RuAl(110) + 12.0 H/nm² (adsorbed on the bare surface), reaction 1/2 H2(g) → H(surface), 1.00 nm² cell by r²SCAN+rVV10 (remark: this method missed its lab check; r2SCAN+rVV10's magnetism here may be an artefact) -> mean reaction energy (from zero up to this coverage) -0.71 eV, mean reaction energy (from 8.0 per nm² up to this coverage) -0.45 eV
Si(111), with one Cl on each top Si atom, after replacing 2.6 Cl per nm² by F, reaction Cl(surface) + HF(g) → F(surface) + HCl(g), 1.15 nm² cell by rev-vdW-DF2//r²SCAN+rVV10 (remark: r2SCAN+rVV10 missed its lab check on metals) -> mean reaction energy (from zero up to this coverage) -0.14 eV, mean reaction energy (from 0.9 per nm² up to this coverage) -0.14 eV
(0001)-oriented α-quartz SiO2 with 2 F in place of each of 4.9 O atoms per nm² of its originally bare, siloxane-bridged surface, reaction O(surface) + F2(g) → 2 F(surface) + 1/2 O2(g), 1.44 nm² cell by r²SCAN+rVV10 (remark: not checked against measurements; a rebuilt layer, which a real surface needn't reach) -> mean reaction energy (from zero up to this coverage) -4.81 eV
initially clean (0001) facet of α-phase Al2O3 with HCl adsorbed to a surface density of 2.9 × 10¹⁴ molecules/cm², reaction HCl(g) → HCl(surface, split or whole), 1.37 nm² cell by HSE06//r²SCAN+rVV10 (remark: not checked against measurements) -> mean reaction energy (from zero up to this coverage) -1.96 eV, mean reaction energy (from 0.7 per nm² up to this coverage) -1.93 eV
initially bare RuO2(110), after replacing 7.7 O per nm² by 2 Cl each, reaction O(surface) + 2 HCl(g) → 2 Cl(surface) + H2O(g), 1.18 nm² cell by RPBE//r²SCAN+rVV10 (remark: not checked against measurements; a rebuilt layer, which a real surface needn't reach; its electronic state is in doubt) -> mean reaction energy (from zero up to this coverage) -0.42 eV, mean reaction energy (from 3.4 per nm² up to this coverage) 0.29 eV
initially bare AlN(10-10), after adsorbing 13.0 F per nm², reaction F(g) → F(surface), 0.93 nm² cell by r²SCAN+rVV10 (remark: not checked against measurements; a rebuilt layer, which a real surface needn't reach; not fully relaxed) -> mean reaction energy (from zero up to this coverage) -4.94 eV
initially bare Mo(100), after adsorbing 5.1 S per nm², reaction H2S(g) → S(surface) + H2(g), 0.79 nm² cell by r²SCAN+rVV10 (remark: this method missed its lab check; r2SCAN+rVV10's magnetism here may be an artefact) -> mean reaction energy (from zero up to this coverage) -3.73 eV
wurtzite-phase ZnO(0001), hydroxylated at 5.6 bridging OH per nm², with a subsequently adsorbed load of 3.7 HCl per nm², reaction HCl(g) → HCl(surface, split or whole), 1.08 nm² cell by r²SCAN+rVV10 (remark: not checked against measurements; a rebuilt layer, which a real surface needn't reach; the polar slab has an unscreened field) -> mean reaction energy (from zero up to this coverage) -2.21 eV, mean reaction energy (from 1.9 per nm² up to this coverage) -2.01 eV
originally adsorbate-free Ge(100) with buckled dimer rows in p(2×2) order, with 6.3 Br nm⁻² added by adsorption, reaction Br(g) → Br(surface), 1.28 nm² cell by r²SCAN+rVV10 (remark: this method missed its lab check on metals) -> mean reaction energy (from zero up to this coverage) -3.16 eV
rearranged form of fluorinated rutile TiO2(110), with terminal F and bridging F, after replacing 0.9 O per nm² by 2 F each, reaction O(surface) + 2 HF(g) → 2 F(surface) + H2O(g), 1.15 nm² cell by rev-vdW-DF2//r²SCAN+rVV10 (remark: not checked against measurements; sensitive to the slab's thickness) -> mean reaction energy (from zero up to this coverage) -0.99 eV
reconstructed hydroxylated (0001) surface of hexagonal La2O3 with 10.0 of its OH groups per nm² replaced by chlorine, reaction OH(surface) + HCl(g) → Cl(surface) + H2O(g), 1.20 nm² cell by rev-vdW-DF2//r²SCAN+rVV10 (remark: not checked against measurements; a rebuilt layer, which a real surface needn't reach) -> mean reaction energy (from zero up to this coverage) -0.67 eV, mean reaction energy (from 7.5 per nm² up to this coverage) -0.57 eV
bare Cu(111) following fluorine adsorption, 1.5 × 10¹⁴ cm⁻² F added, reaction F(g) → F(surface), 0.66 nm² cell by rev-vdW-DF2//r²SCAN+rVV10 (remark: r2SCAN+rVV10 missed its lab check) -> mean reaction energy (from zero up to this coverage) -3.98 eV
initially bare Ru(0001), after adsorbing 11.9 O per nm², reaction H2O(g) → O(surface) + H2(g), 0.76 nm² cell by rev-vdW-DF2//r²SCAN+rVV10 (remark: r2SCAN+rVV10 missed its lab check) -> mean reaction energy (from zero up to this coverage) -0.15 eV
bare Al(100) following oxygen adsorption, 25.1 × 10¹⁴ cm⁻² O added, reaction 1/2 O2(g) → O(surface), 1.27 nm² cell by rev-vdW-DF2//r²SCAN+rVV10 (remark: r2SCAN+rVV10 missed its lab check; a rebuilt layer, which a real surface needn't reach) -> mean reaction energy (from zero up to this coverage) -5.02 eV, mean reaction energy (from 18.9 per nm² up to this coverage) -5.17 eV
Cl-substituted rutile SnO2(110) (initially bare, 7.0 O/nm² replaced, 2 Cl per O), reaction O(surface) + 2 HCl(g) → 2 Cl(surface) + H2O(g), 1.29 nm² cell by RPBE//r²SCAN+rVV10 (remark: not checked against measurements; a rebuilt layer, which a real surface needn't reach; sensitive to the slab's thickness) -> mean reaction energy (from zero up to this coverage) -0.21 eV, mean reaction energy (from 4.7 per nm² up to this coverage) 0.81 eV
bare Ir(111) following bromine adsorption, 1.3 × 10¹⁴ cm⁻² Br added, reaction 1/2 Br2(g) → Br(surface), 0.76 nm² cell by r²SCAN+rVV10 (remark: this method missed its lab check) -> mean reaction energy (from zero up to this coverage) -2.11 eV
structurally rearranged OH-functionalized amorphous InGaZnO4 surface following OH-to-Br ligand exchange at 3.4 nm⁻², reaction OH(surface) + 1/2 Br2(g) → Br(surface) + 1/2 O2(g) + 1/2 H2(g), 1.16 nm² cell by rev-vdW-DF2//r²SCAN+rVV10 (remark: not checked against measurements; a rebuilt layer, which a real surface needn't reach; one patch of a glass that a learned potential made) -> mean reaction energy (from zero up to this coverage) 1.22 eV
hydroxyl-covered β-Ga2O3(010) (terminal OH: 5.8/nm², bridging OH: 5.8/nm²) after an uptake of 1.5 HCl/nm², reaction HCl(g) → HCl(surface, split or whole), 1.37 nm² cell by HSE06//r²SCAN+rVV10 (remark: not checked against measurements) -> mean reaction energy (from zero up to this coverage) -1.22 eV, mean reaction energy (from 0.7 per nm² up to this coverage) -1.21 eV
GaN(0001) with a mixed termination of 75% Ga–OH and 25% Ga–H2O, after Br replaces 1.0 × 10¹⁴ OH per cm², reaction OH(surface) + HBr(g) → Br(surface) + H2O(g), 1.05 nm² cell by HSE06//r²SCAN+rVV10 (remark: not checked against measurements; the polar slab has an unscreened field; the starting surface has a lower form) -> mean reaction energy (from zero up to this coverage) -0.70 eV
clean C(100)-(2×1) surface of diamond, with symmetric dimers, after uptake of 15.8 F atoms/nm², reaction 1/2 F2(g) → F(surface), 1.01 nm² cell by RPBE//r²SCAN+rVV10 (remark: r2SCAN+rVV10 missed its lab check on metals; r2SCAN+rVV10's magnetism here may be an artefact) -> mean reaction energy (from zero up to this coverage) -3.24 eV, mean reaction energy (from 11.9 per nm² up to this coverage) -2.97 eV
amorphous HfO2 with 6.7 Br per nm² put in place of OH, relative to a starting surface with 6.7 OH per nm², reaction OH(surface) + HBr(g) → Br(surface) + H2O(g), 1.20 nm² cell by HSE06//r²SCAN+rVV10 (remark: not checked against measurements; a rebuilt layer, which a real surface needn't reach; one patch of a glass that a learned potential made) -> mean reaction energy (from zero up to this coverage) -0.09 eV, mean reaction energy (from 5.0 per nm² up to this coverage) 0.41 eV
bixbyite In2O3(111) with 3.4 bridging OH nm⁻², after Br substitution of 2.3 OH nm⁻², reaction OH(surface) + HBr(g) → Br(surface) + H2O(g), 1.78 nm² cell by rev-vdW-DF2//r²SCAN+rVV10 (remark: not checked against measurements) -> mean reaction energy (from zero up to this coverage) -1.00 eV, mean reaction energy (from 1.1 per nm² up to this coverage) -0.85 eV
initially bare NiSi(010), in the setting Pnma, whose b is the shortest axis, after adsorbing 14.2 F per nm², reaction 1/2 F2(g) → F(surface), 1.13 nm² cell by RPBE//r²SCAN+rVV10 (remark: not checked against measurements; a rebuilt layer, which a real surface needn't reach; the starting surface has a lower form) -> mean reaction energy (from zero up to this coverage) -3.64 eV, mean reaction energy (from 10.6 per nm² up to this coverage) -3.54 eV
bare Ag(100) following chlorine adsorption, 18.1 × 10¹⁴ cm⁻² Cl added, reaction 1/2 Cl2(g) → Cl(surface), 1.33 nm² cell by RPBE//r²SCAN+rVV10 (remark: r2SCAN+rVV10 missed its lab check; a rebuilt layer, which a real surface needn't reach) -> mean reaction energy (from zero up to this coverage) -0.98 eV, mean reaction energy (from 12.0 per nm² up to this coverage) -0.98 eV
4H-SiC(0001), with one H on each top Si atom, after adsorbing 1.0 HF per nm², reaction HF(g) → HF(surface, split or whole), 0.98 nm² cell by HSE06//r²SCAN+rVV10 (remark: r2SCAN+rVV10 missed its lab check on metals; a rebuilt layer, which a real surface needn't reach; on the hexagonally stacked one of this polytype's two terraces) -> mean reaction energy (from zero up to this coverage) 0.24 eV
Cl-exchanged β-Si3N4(0001) (initially 6.0 NH2 and 6.0 NH per nm², 0.7 NH2 per nm² replaced by Cl), reaction NH2(surface) + 1/2 Cl2(g) → Cl(surface) + 1/2 N2(g) + H2(g), 1.50 nm² cell by r²SCAN+rVV10 (remark: not checked against measurements) -> mean reaction energy (from zero up to this coverage) -0.42 eV
initially clean m-ZrO2(-111) after O → 2 Br exchange at 3.0 O sites per nm², reaction O(surface) + Br2(g) → 2 Br(surface) + 1/2 O2(g), 1.33 nm² cell by rev-vdW-DF2//r²SCAN+rVV10 (remark: not checked against measurements) -> mean reaction energy (from zero up to this coverage) -0.07 eV
clean (100) surface of cubic TaN after uptake of 2.6 Cl atoms/nm², reaction HCl(g) → Cl(surface) + 1/2 H2(g), 0.77 nm² cell by r²SCAN+rVV10 (remark: not checked against measurements; the starting surface has a lower form) -> mean reaction energy (from zero up to this coverage) -2.12 eV
initially bare TiN(111), ending in Ti, after replacing 1.1 N per nm² by 3 Cl each, reaction N(surface) + 3/2 Cl2(g) → 3 Cl(surface) + 1/2 N2(g), 0.93 nm² cell by r²SCAN+rVV10 (remark: not checked against measurements; its electronic state is in doubt) -> mean reaction energy (from zero up to this coverage) -8.22 eV
monolayer MoS2, after adsorbing 5.7 H per nm², reaction 1/2 H2(g) → H(surface), 1.40 nm² cell by RPBE//r²SCAN+rVV10 (remark: not checked against measurements; this coverage is unstable against its neighbours, or a lower structure was missed) -> mean reaction energy (from zero up to this coverage) 1.49 eV, mean reaction energy (from 2.9 per nm² up to this coverage) 1.34 eV